Simulation summary

Q: What does PBE give for ordered Ta0.5Nb0.5P (space group Imm2)?
A: The compression modulus is 197 GPa.

Task: estimate the PBE result for Al3 Cu1 In2 O8 (space group Cm) (+0.8% biaxial strain in the (001) plane).
Answer: magnetization M 0.01 μ_B/atom